Simulation summary

Task: estimate the PW6B95-D3(BJ)//ωB97X-D3(BJ) result for the gas-phase oxidative addition Rh(acac) + NH3 → RhH(acac)(NH2) (acac: acetylacetonate) (remark: the same calculation in ωB97M-V missed its lab check on transition metals' reaction enthalpies; a ground state's spin is unsure).
Answer: molar reaction enthalpy ΔrH at T = 298 K -69.0 kJ mol⁻¹

Task: estimate the PW6B95-D3(BJ)//ωB97X-D3(BJ) result for MoOF4 + CH3 → MoOF3 + CH3F (abstraction, gas phase) (remark: the same calculation in ωB97M-V missed its lab check on transition metals' reaction enthalpies).
Answer: molar reaction enthalpy ΔrH at T = 298 K -45.6 kJ mol⁻¹

Task: estimate the ωB97M-V//ωB97X-D3(BJ) result for gas-phase silyl group transfer between SiH2Cl2 and Si2Cl6 producing SiHCl2SiCl3 and SiHCl3 (remark: not checked against measurements).
Answer: molar reaction enthalpy ΔrH at T = 298 K 1.1 kJ mol⁻¹, Gibbs free energy change for the reaction at 100 °C and 1 bar -4.6 kJ mol⁻¹, Gibbs free energy change for the reaction at 200 °C and 1 bar -6.2 kJ mol⁻¹, Gibbs free energy change for the reaction at 300 °C and 1 bar -7.9 kJ mol⁻¹ and Gibbs free energy change for the reaction at 400 °C and 1 bar -9.6 kJ mol⁻¹

Q: What does PW6B95-D3(BJ)//ωB97X-D3(BJ) give for the ligand-exchange pathway from MoF6 + SiCl4 to MoClF5 + SiCl3F in the gas phase (remark: not checked against measurements)?
A: The molar reaction enthalpy ΔrH at T = 298 K is -27.3 kJ mol⁻¹.

Q: What does rev-vdW-DF2//PBE0-D3(BJ) give for the gas-phase reaction RhH(PF3)4 → Rh(PF3)4 + H (remark: not checked against measurements)?
A: The enthalpy change for the reaction at 298 K is 309.8 kJ mol⁻¹.

Q: What does PW6B95-D3(BJ)//ωB97X-D3(BJ) give for the protonolysis reaction GaF3(g) + N2H4(g) → Ga(NH2NH)F2(g) + HF(g)?
A: The molar reaction enthalpy ΔrH at T = 298 K is 30.1 kJ mol⁻¹.

Q: What does r2SCAN+rVV10//PBE0-D3(BJ) give for the gas-phase reaction SiBr3Cl → SiBr3 + Cl (remark: not checked against measurements)?
A: The enthalpy change for the reaction at 298 K is 426.1 kJ mol⁻¹.

Q: What does r2SCAN-D4//ωB97X-D3(BJ) give for the gas-phase ligand exchange SiH3N(CH3)2 + AlI3 → SiH3I + Al(N(CH3)2)I2 (remark: not checked against measurements)?
A: The molar reaction enthalpy ΔrH at T = 298 K is 11.4 kJ mol⁻¹.

Task: estimate the r2SCAN-D4//PBE0-D3(BJ) result for the gas-phase reaction BiCl3 + HF → BiFCl2 + HCl (remark: not checked against measurements).
Answer: ΔH(298 K) of reaction 25.6 kJ mol⁻¹

Task: estimate the ωB97M(2)//PBE0-D3(BJ) result for the gas-phase reaction SiHMe(OEt)2 → Si(OEt)2 + CH4.
Answer: ΔH(298 K) of reaction 124.5 kJ mol⁻¹

Q: What does r2SCAN-D4//PBE0-D3(BJ) give for the gas-phase reaction Ti(nPr)4 → TiH(nPr)3 + propene (remark: not checked against measurements)?
A: The ΔH(298 K) of reaction is 125.7 kJ mol⁻¹.

Q: What does ωB97M-V//ωB97X-D3(BJ) give for gas-phase silyl group transfer between SiF4 and SiH4 producing SiH3SiF3 and HF (remark: not checked against measurements)?
A: The molar reaction enthalpy ΔrH at T = 298 K is 157.7 kJ mol⁻¹, the Gibbs free energy change for the reaction at 100 °C and 1 bar is 149.0 kJ mol⁻¹, the Gibbs free energy change for the reaction at 200 °C and 1 bar is 146.7 kJ mol⁻¹, the Gibbs free energy change for the reaction at 300 °C and 1 bar is 144.1 kJ mol⁻¹ and the Gibbs free energy change for the reaction at 400 °C and 1 bar is 141.5 kJ mol⁻¹.

Task: estimate the r2SCAN-D4//PBE0-D3(BJ) result for the gas-phase reaction MoOF3 → MoOF2 + F.
Answer: enthalpy change for the reaction at 298 K 471.1 kJ mol⁻¹

Task: estimate the ωB97M-V//PBE0-D3(BJ) result for the gas-phase reaction WO2Br2 → WOBr2 + O (remark: not checked against measurements; unsure, as CCSD(T) disagrees; a ground state's spin is unsure).
Answer: enthalpy change for the reaction at 298 K 650.5 kJ mol⁻¹

Q: What does ωB97M(2)//PBE0-D3(BJ) give for the gas-phase reaction GeH3(tBu) → GeH2 + isobutane (remark: not checked against measurements)?
A: The ΔH(298 K) of reaction is 135.9 kJ mol⁻¹.

Task: estimate the ωB97M-V//ωB97X-D3(BJ) result for the insertion NbBr5(g) + SiF2(g) → Nb(SiBrF2)Br4(g) (remark: this method missed its lab check on transition metals' reaction enthalpies).
Answer: molar reaction enthalpy ΔrH at T = 298 K -131.4 kJ mol⁻¹, Gibbs free energy change for the reaction at 100 °C and 1 bar -66.8 kJ mol⁻¹, Gibbs free energy change for the reaction at 200 °C and 1 bar -48.8 kJ mol⁻¹, Gibbs free energy change for the reaction at 300 °C and 1 bar -30.9 kJ mol⁻¹ and Gibbs free energy change for the reaction at 400 °C and 1 bar -13.0 kJ mol⁻¹

Task: estimate the PW6B95-D3(BJ)//ωB97X-D3(BJ) result for the ligand-exchange pathway from WF6 + Zn(C2H5)2 to W(C2H5)F5 + Zn(C2H5)F in the gas phase (remark: not checked against measurements).
Answer: molar reaction enthalpy ΔrH at T = 298 K 33.6 kJ mol⁻¹

Q: What does PBE0-D3(BJ) give for the gas-phase reaction BiCl3 + H2O → BiCl2(OH) + HCl (remark: not checked against measurements)?
A: The ΔH(298 K) of reaction is 61.4 kJ mol⁻¹ and the entropy of reaction, ΔS_rxn (T = 298 K, P = 1 bar) is 7 J/(mol K).

Q: What does ωB97M-V//PBE0-D3(BJ) give for the gas-phase reaction SiHMe(OEt)2 + H2O → SiH(OH)(OEt)2 + CH4?
A: The ΔH(298 K) of reaction is -110.9 kJ mol⁻¹, the G(products) − G(reactants) at 298 K and 1 bar is -108 kJ mol⁻¹, the G(products) − G(reactants) at 500 K and 1 bar is -105 kJ mol⁻¹ and the G(products) − G(reactants) at 700 K and 1 bar is -102 kJ mol⁻¹.

Task: estimate the r2SCAN+rVV10//PBE0-D3(BJ) result for the gas-phase reaction MoO2Cl2 → MoOCl2 + O (remark: not checked against measurements).
Answer: enthalpy change for the reaction at 298 K 629.5 kJ mol⁻¹

Q: What does PW6B95-D3(BJ)//ωB97X-D3(BJ) give for the gas-phase reaction MoF6 + Si(NH2)(OSiH3)3 → Mo(NHSi(OSiH3)3)F5 + HF (second reactant: a molecular model of an amino group on oxide; surface modeled: silicon oxynitride) (remark: not checked against measurements)?
A: The molar reaction enthalpy ΔrH at T = 298 K is 7.8 kJ mol⁻¹.

Task: estimate the r2SCAN-D4//ωB97X-D3(BJ) result for gas-phase silyl group transfer between MoF5 and Si2H6 producing Mo(SiH3)F4 and SiH3F (remark: not checked against measurements).
Answer: molar reaction enthalpy ΔrH at T = 298 K -43.5 kJ mol⁻¹

Q: What does r2SCAN-D4//PBE0-D3(BJ) give for the gas-phase reaction SiH2(CH3)2 → SiHCH3 + CH4 (remark: not checked against measurements)?
A: The enthalpy change for the reaction at 298 K is 237.7 kJ mol⁻¹.

Q: What does PW6B95-D3(BJ)//ωB97X-D3(BJ) give for gas-phase silyl group transfer between MoCl4 and SiH2Cl2 producing Mo(SiHCl2)Cl3 and HCl (remark: not checked against measurements)?
A: The molar reaction enthalpy ΔrH at T = 298 K is 73.8 kJ mol⁻¹.

Task: estimate the r2SCAN-D4//PBE0-D3(BJ) result for the gas-phase reaction Si(CH3)3(OCH(CH2N(CH3)2)(CH3)) → Si(CH3)3(OCHCH3) + CH3N(CH2)CH3 (remark: not checked against measurements).
Answer: enthalpy change for the reaction at 298 K 285.7 kJ mol⁻¹

Q: What does CCSD(T)//PBE0-D3(BJ) give for the gas-phase reaction PMe3 + H2O → PMe2(OH) + CH4 (remark: not checked against measurements)?
A: The ΔH(298 K) of reaction is -38.3 kJ mol⁻¹.

Q: What does PW6B95-D3(BJ)//ωB97X-D3(BJ) give for the gas-phase protolysis Pt(MeCp)(CH3)3 + H2O2 → Pt(MeCp)(CH3)2(OOH) + CH4 (remark: the same calculation in ωB97M-V missed its lab check on transition metals' reaction enthalpies)?
A: The molar reaction enthalpy ΔrH at T = 298 K is -10.9 kJ mol⁻¹.

Task: estimate the ωB97M-V//PBE0-D3(BJ) result for the gas-phase reaction InH2(NEt2) → InH + HNEt2 (remark: not checked against measurements).
Answer: ΔH(298 K) of reaction 20.1 kJ mol⁻¹, G(products) − G(reactants) at 298 K and 1 bar -21 kJ mol⁻¹, G(products) − G(reactants) at 500 K and 1 bar -49 kJ mol⁻¹ and G(products) − G(reactants) at 700 K and 1 bar -76 kJ mol⁻¹

Q: What does r2SCAN-D4//ωB97X-D3(BJ) give for gas-phase silyl group transfer between HfI4 and SiH4 producing Hf(SiH3)I3 and HI (remark: not checked against measurements)?
A: The molar reaction enthalpy ΔrH at T = 298 K is 188.3 kJ mol⁻¹.

Q: What does PBE0-D3(BJ) give for the gas-phase reaction TiCp2(OtBu)2 → TiCp2(OH)(OtBu) + Me2C=CH2 (remark: not checked against measurements)?
A: The ΔH(298 K) of reaction is 65.8 kJ mol⁻¹ and the entropy of reaction, ΔS_rxn (T = 298 K, P = 1 bar) is 188 J/(mol K).

Task: estimate the ωB97M-V//PBE0-D3(BJ) result for the gas-phase reaction Cu(dmap)2 → Cu(dmap) + dmap (dmap: 1-dimethylamino-2-propoxide) (remark: not checked against measurements).
Answer: enthalpy change for the reaction at 298 K 357.7 kJ mol⁻¹

Q: What does PBE0-D3(BJ) give for the gas-phase reaction CuCp2 + H2O → CuCp(OH) + CpH (remark: not checked against measurements)?
A: The ΔH(298 K) of reaction is 64.1 kJ mol⁻¹ and the entropy of reaction, ΔS_rxn (T = 298 K, P = 1 bar) is 20 J/(mol K).